We ran r²SCAN on an Al atom occupying a Sn lattice site (Al_Sn) in zinc-blende Sn0.5Ge0.5 (1-in-16 replacement) (remark: doubtful) and found that its density of states within about 0.4 eV of the Fermi energy is 0.118 states/eV per atom. We ran AM05 on CsCl-type LiHg and found that its density of states within about 0.4 eV of the Fermi energy is 0.308 states/eV per atom. When a F atom occupying a N lattice site (F_N) in Ti2NBr [P-6m2] (-1% biaxial strain in the (0001) plane (indexed on the ordered cell), 1 in 9) is calculated with GGA-PBE, the density of states within about 0.4 eV of the Fermi energy is 0.603 states/eV per atom. We ran GGA-PBEsol on a K atom occupying a La lattice site (K_La) in LaAu [Cmcm] (1-in-12 replacement) and found that its density of states within about 0.4 eV of the Fermi energy is 0.813 states/eV per atom. We ran GGA-PBEsol on a neutral W vacancy (V_W) (next to 8 W) in NbW4 [I4/mmm] (periodic cell with 25 atoms) and found that its density of states within about 0.4 eV of the Fermi energy is 0.581 states/eV per atom. We ran WC on ordered Li2ScTa0.5Nb0.5S4 [C2/m] and found that its density of states within about 0.4 eV of the Fermi energy is 0.360 states/eV per atom. When neutral antisite Nb on the In sublattice (Nb_In) in ordered Nb3Al0.5In0.5 [Pm-3] (periodic cell with 32 atoms) is calculated with GGA-PBEsol, the density of states within about 0.4 eV of the Fermi energy is 1.176 states/eV per atom. We ran revPBE on Co substituting for Ni (6-fold site) in Ni3S4 [I41/amd] (1 in 12) and found that its density of states within about 0.4 eV of the Fermi energy is 0.553 states/eV per atom. We ran GGA-PBE on Sn3S4Te2 [P3m1] and found that its density of states within about 0.4 eV of the Fermi energy is 0.328 states/eV per atom. When a neutral Ba vacancy (V_Ba) in KNa4Ba [P-6m2] (periodic cell with 36 atoms) is calculated with GGA-PBEsol, the density of states within about 0.4 eV of the Fermi energy is 0.724 states/eV per atom. When an isolated sheet of ordered GeTe0.5S0.5Se is calculated with GGA-PBE, the density of states within about 0.4 eV of the Fermi energy is 0.337 states/eV per atom. We ran GGA-PBE on a Ta atom occupying a Sc lattice site (Ta_Sc) in ScCuSi [P31m] (1-in-9 replacement) and found that its density of states within about 0.4 eV of the Fermi energy is 0.301 states/eV per atom. When a Sb atom occupying a W lattice site (Sb_W) (site 2 of 2) in W3HfS8 [P-6m2] (1-in-9 replacement) is calculated with vdW-DF2, the density of states within about 0.4 eV of the Fermi energy is 0.203 states/eV per atom. When an In atom occupying an Ag lattice site (In_Ag) in RuNiAgAl2 [I4mm] (1-in-5 replacement) is calculated with GGA-PBEsol, the density of states within about 0.4 eV of the Fermi energy is 0.363 states/eV per atom. When a neutral Al vacancy (V_Al) in RuCuAl4 [P4/mmm] (periodic cell with 24 atoms) is calculated with GGA-PBEsol, the density of states within about 0.4 eV of the Fermi energy is 0.369 states/eV per atom. When Sn substituting for Nb in rock-salt NbC [Fm-3m] (25% Sn) is calculated with PBEsol+SOC, the density of states within about 0.4 eV of the Fermi energy is 0.440 states/eV per atom.